Calculated properties

DyBi2O4Cl(001) surface (space group P4/mmm) was studied in DFT-r2SCAN, where its specific surface energy equals 0.38 J/m². W2ReC3(11-23) surface (space group R32) was studied in DFT-r2SCAN, where its specific surface energy equals 3.82 J/m². Sr3Ge2N2(30-2) surface (space group P2_1/m) was studied in r²SCAN+rVV10, where its specific surface energy equals 0.90 J/m². 3R-CuRhO2(11-23) surface was studied in r²SCAN+U, where its specific surface energy equals 1.66 J/m². Within DFT-r2SCAN, HgZnGeS4(001) surface (space group I-4) is found to have a specific surface energy of 0.48 J/m². YMnCo4(10-10) surface (space group P6_3mc) was studied in DFT-r2SCAN, where its specific surface energy equals 1.75 J/m². Within DFT-r2SCAN, LiCaMgAlS4(010) surface (space group Pc) is found to have a specific surface energy of 0.46 J/m². Within DFT-r2SCAN, the (11-22) surface of BaGeTeO6 (space group P312) is found to have a specific surface energy of 0.88 J/m². Within DFT-r2SCAN, Be2PoSe(103) surface (space group I-42d) is found to have a specific surface energy of 0.54 J/m². The (10-11) surface of MgZn4S5 (space group P3m1) was studied in DFT-r2SCAN (remark: may be polar), where its specific surface energy equals 0.63 J/m². BeMoO4(213) surface (space group F-43m) was studied in DFT-r2SCAN, where its specific surface energy equals 0.44 J/m². Within r²SCAN+rVV10, the (110) surface of YS2 (space group P4/nmm) is found to have a specific surface energy of 0.70 J/m². Hf2IrAl3(10-10) surface (space group P6_3/mmc) was studied in DFT-r2SCAN, where its specific surface energy equals 1.80 J/m². Within r²SCAN+rVV10, the (105) surface of YI2 (space group I4/mmm) is found to have a specific surface energy of 0.24 J/m². Ca2Cu3Zn8Al6(0001) surface (space group R-3m) was studied in DFT-r2SCAN, where its specific surface energy equals 1.05 J/m². Within DFT-r2SCAN, Li2Hg(11-23) surface (space group P6_222) is found to have a specific surface energy of 0.64 J/m².